Compound  Space group  Functional  E$_f$ [eV atom⁻¹]
La4O4Se2S  Amm2  r2SCAN  -3.15
CuAgZn2  Fm-3m  r2SCAN  -0.02
InHgCuTe$_3$  #9  HSE06+D3  -0.28
GaAlN2  P3m1  r2SCAN  -1.13